First-principles data

formula; symmetry; method; remark; ΔH_mix relative to Li₈HfO₆ (R-3) and Na₈HfO₆ (R-3) [meV atom⁻¹]
Na₆Li₂HfO₆; P1; SevenNet-0 (machine-learned potential); doubtful: the cell and its end members may not have kept one structure; -8.681